the reaction Zn(N(CH3)2)(C2H5)* → Zn(N(CH3)2)* + C2H5* on Mo(110) by harmonic transition-state theory on rev-vdW-DF2 (remark: this method missed its lab check on barriers) → log10 of the rate constant of the forward reaction in s⁻¹ at 200 °C 8.7, log10 of the rate constant of the forward reaction in s⁻¹ at 300 °C 9.2, log10 of the rate constant of the forward reaction in s⁻¹ at 400 °C 9.5, log10(k_rev/s⁻¹) at 300 °C, per site at unit coverages 4.6, base-10 logarithm of the reactive sticking coefficient at 300 °C 0.0
CH2CO* → CH2C* + O* on Rh(111) by harmonic transition-state theory on r2SCAN+rVV10//rev-vdW-DF2 (remark: the same calculation in rev-vdW-DF2 missed its lab check on barriers; the slab's lower magnetic state isn't used) → log10 of the rate constant of the forward reaction in s⁻¹ at 200 °C -1.7, log10 of the rate constant of the forward reaction in s⁻¹ at 300 °C 0.9, log10 of the rate constant of the forward reaction in s⁻¹ at 400 °C 2.7, log10(k_rev/s⁻¹) at 300 °C, per site at unit coverages -2.2, base-10 logarithm of the reactive sticking coefficient at 300 °C -0.1
elementary step CHCHCHCHCH* + O* → CHCHCHCHC* + OH* on Ru(10-11) by harmonic transition-state theory on r2SCAN+rVV10//rev-vdW-DF2 (remark: the same calculation in rev-vdW-DF2 missed its lab check on barriers) → base-10 logarithm of the per-site forward rate constant in s⁻¹ at 200 °C and unit coverages -0.8, base-10 logarithm of the per-site forward rate constant in s⁻¹ at 300 °C and unit coverages 1.6, base-10 logarithm of the per-site forward rate constant in s⁻¹ at 400 °C and unit coverages 3.4, log10(k_rev/s⁻¹) at 300 °C, per site at unit coverages 0.3
conversion of acac* and O* into CH3C(O)CC(CH3)O* and OH* over Ir(111), acac: acetylacetonate by harmonic transition-state theory on r2SCAN+rVV10//rev-vdW-DF2 (remark: the same calculation in rev-vdW-DF2 missed its lab check on barriers) → base-10 logarithm of the per-site forward rate constant in s⁻¹ at 200 °C and unit coverages 5.1, base-10 logarithm of the per-site forward rate constant in s⁻¹ at 300 °C and unit coverages 6.6, base-10 logarithm of the per-site forward rate constant in s⁻¹ at 400 °C and unit coverages 7.7, log10(k_rev/s⁻¹) at 300 °C, per site at unit coverages 4.0
surface reaction TiCl4(ads) + H(ads) → TiCl3(ads) + HCl(ads) on Si-terminated C49 TiSi2(021) (a < c < b setting) by harmonic transition-state theory on r2SCAN+rVV10//rev-vdW-DF2 (remark: the same calculation in rev-vdW-DF2 missed its lab check on barriers; the path may rise further; only an estimate, as no saddle converged) → base-10 logarithm of the per-site forward rate constant in s⁻¹ at 200 °C and unit coverages 5.5, base-10 logarithm of the per-site forward rate constant in s⁻¹ at 300 °C and unit coverages 6.7, base-10 logarithm of the per-site forward rate constant in s⁻¹ at 400 °C and unit coverages 7.5
surface reaction AlI(ads) + H(ads) → Al(ads) + HI(ads) on Al-terminated Al3Ti(110) by harmonic transition-state theory on rev-vdW-DF2 (remark: this method missed its lab check on barriers; only an estimate, as no saddle converged) → base-10 logarithm of the per-site forward rate constant in s⁻¹ at 200 °C and unit coverages -7.0, base-10 logarithm of the per-site forward rate constant in s⁻¹ at 300 °C and unit coverages -3.4, base-10 logarithm of the per-site forward rate constant in s⁻¹ at 400 °C and unit coverages -0.9, log10(k_rev/s⁻¹) at 300 °C, per site at unit coverages 9.2
the reaction Al(CH3)2Cl* + TiBr4* → Al(CH3)2BrCl* + TiBr3* on Al-terminated γ-TiAl(110) by harmonic transition-state theory on optB88-vdW//rev-vdW-DF2 (remark: the same calculation in rev-vdW-DF2 missed its lab check on barriers; the program warned about an electronic state; close to its periodic image, so may depend on the cell's size; only an estimate, as no saddle converged; further bonds break past the saddle) → base-10 logarithm of the per-site forward rate constant in s⁻¹ at 200 °C and unit coverages 0.7, base-10 logarithm of the per-site forward rate constant in s⁻¹ at 300 °C and unit coverages 2.6, base-10 logarithm of the per-site forward rate constant in s⁻¹ at 400 °C and unit coverages 4.0, log10(k_rev/s⁻¹) at 300 °C, per site at unit coverages 3.4
CH2N* → HCN* + H* on the Si-terminated NiSi2(111) surface by harmonic transition-state theory on optB88-vdW//rev-vdW-DF2 (remark: the same calculation in rev-vdW-DF2 missed its lab check on barriers; the barrier may be too low, as DFT didn't follow the whole path) → log10 of the rate constant of the forward reaction in s⁻¹ at 200 °C 1.2, log10 of the rate constant of the forward reaction in s⁻¹ at 300 °C 3.3, log10 of the rate constant of the forward reaction in s⁻¹ at 400 °C 4.8, log10(k_rev/s⁻¹) at 300 °C, per site at unit coverages 7.6
elementary step Mo(NH2)(CO)5* → Mo(CO)5* + NH2* on the Mo/N termination of β-Mo2N(001) by harmonic transition-state theory on optB88-vdW//rev-vdW-DF2 (remark: the same calculation in rev-vdW-DF2 missed its lab check on barriers) → log10 of the rate constant of the forward reaction in s⁻¹ at 200 °C 3.3, log10 of the rate constant of the forward reaction in s⁻¹ at 300 °C 5.2, log10 of the rate constant of the forward reaction in s⁻¹ at 400 °C 6.5, log10(k_rev/s⁻¹) at 300 °C, per site at unit coverages -6.2